Computed values

## diamond (carbon), substitutional yttrium impurity, in the q = +1 charge state
DFT-r2SCAN results
remark: rough, as its electronic state depends on the k-points; rough, as a distortion around the defect is nearly unstable; its structure depends on the supercell's size
stretching force constant between Y and C (the nearest C): 24.8 eV/Å²
stretching force constant between Y and C (the 2nd to 3rd nearest C): 25.6 eV/Å²
stretching force constant between Y and C (the 4th nearest C): 24.9 eV/Å²